| Compound | System | Theory | Remark | Result |
|---|---|---|---|---|
| Br adsorbed on clean Mo(110), coverage 1.2 nm⁻² | 0.84 nm² cell | r2SCAN+rVV10 | this method missed its lab check on level shifts | work function 4.53 eV; change in work function from the unmodified surface -0.13 eV |
| bare Ru(0001) slab | full inhibitor layer of phenylphosphonic acid (bound by PhPO3H2 → PC6H6O3* + ½ H2), 1.57 nm² cell, 1.9 molecules per nm² | r2SCAN+rVV10 | - | work function 3.63 eV |